Simulation summary

Al₃NiY₃ (No. 2), neutral native Ni interstitial, 28-atom cell | optB88-vdW | density of states within about 0.4 eV of the Fermi energy: 0.864 states/eV per atom
WOBr2I2 (C2/m) | DFT (LDA) | density of states within about 0.4 eV of the Fermi energy: 0.294 states/eV per atom
Al₃Ge₂PtY₃ (No. 189), neutral O at an interstitial site, 27-atom cell | DFT (r2SCAN) | density of states within about 0.4 eV of the Fermi energy: 0.358 states/eV per atom
Mo₃Si₂W₃ (No. 155) | MS2 | density of states within about 0.4 eV of the Fermi energy: 0.441 states/eV per atom | ΔE_mix vs. Pm3̄n Mo₃Si and Pm3̄n W₃Si: 6.115 meV per atom
WC-type NNb, Ru-for-Nb substitution, 1 in 18 | hybrid DFT (HSE06) | density of states within about 0.4 eV of the Fermi energy: 0.080 states/eV per atom
Al₂Au₄Mn (No. 139) | DFT (LDA) | density of states within about 0.4 eV of the Fermi energy: 0.466 states/eV per atom | largest single-site spin moment (m_max): 3.203 μB
Ni, Ta at a substitutional site, 1 in 27 | DFT (LDA) | density of states within about 0.4 eV of the Fermi energy: 1.560 states/eV per atom | near-E_F spin polarization: -42.42 % | total spin magnetic moment of the cell: 11.16 μB | largest single-site spin moment (m_max): 0.523 μB
AuLa₂Rh₃Sb₄ (No. 21) | DFT (PBEsol) | density of states within about 0.4 eV of the Fermi energy: 0.490 states/eV per atom
BaGe₃Sr (No. 15), Sn-for-Ge substitution (site 2 of 3), 1 in 18 | rev-vdW-DF2 | density of states within about 0.4 eV of the Fermi energy: 0.467 states/eV per atom
AlC₂Ti₃ (No. 194), Pt-for-Al substitution, 1 in 8 | hybrid DFT (HSE06) | density of states within about 0.4 eV of the Fermi energy: 0.270 states/eV per atom
SeTeW, Ga-for-W substitution in a sheet, 25% Ga | DFT (r2SCAN) | density of states within about 0.4 eV of the Fermi energy: 0.341 states/eV per atom
HfPd5Cu2 (C2/m), neutral Pd vacancy (next to 4 Cu, 2 Hf and 6 Pd), 32-atom cell | DFT (r2SCAN) | density of states within about 0.4 eV of the Fermi energy: 0.281 states/eV per atom
HfNb3C2N2 (Cm) | DFT (PBEsol) | density of states within about 0.4 eV of the Fermi energy: 0.365 states/eV per atom
In₂SeTe (No. 166) | DFT (PBEsol) | density of states within about 0.4 eV of the Fermi energy: 0.447 states/eV per atom
Ca5Cu2Cd (Fmmm), Na substituting for Ca (9-fold site), 1 in 20 | HSE12s | density of states within about 0.4 eV of the Fermi energy: 0.559 states/eV per atom
MoPt₃ (No. 194) | hybrid DFT (HSE06) | density of states within about 0.4 eV of the Fermi energy: 0.475 states/eV per atom
Nb₃Si₂ (No. 127), Ti-for-Nb substitution (6-fold site), 1 in 18 | DFT (PBEsol) | density of states within about 0.4 eV of the Fermi energy: 0.584 states/eV per atom
Cd6SSe5 (Cmmm), neutral Cd vacancy (site 2 of 4), 24-atom cell | DFT (PBEsol) | density of states within about 0.4 eV of the Fermi energy: 0.484 states/eV per atom
SnTe2 (P-3m1), neutral Te vacancy, 27-atom cell | rVV10 (remark: doubtful) | density of states within about 0.4 eV of the Fermi energy: 0.585 states/eV per atom
Fe₃Ni (No. 166), neutral vacancy on the Fe sublattice, 32-atom cell | DFT (r2SCAN) | density of states within about 0.4 eV of the Fermi energy: 0.651 states/eV per atom | near-E_F spin polarization: -58.86 % | total spin magnetic moment of the cell: 70.49 μB | largest single-site spin moment (m_max): 3.012 μB
Ge₉Sn (No. 119), Bi-for-Sn substitution, 1 in 5 | BLYP | density of states within about 0.4 eV of the Fermi energy: 0.134 states/eV per atom
AsPtY (No. 194), Ca-for-Y substitution (site 2 of 2), 6.25% Ca | optPBE-vdW | density of states within about 0.4 eV of the Fermi energy: 0.265 states/eV per atom
CsCl-type InRh, Ni-for-Rh substitution, 25% Ni | hybrid DFT (HSE06) | density of states within about 0.4 eV of the Fermi energy: 0.456 states/eV per atom
Pt, Sn at a substitutional site, 1 in 27 | mBEEF | density of states within about 0.4 eV of the Fermi energy: 1.241 states/eV per atom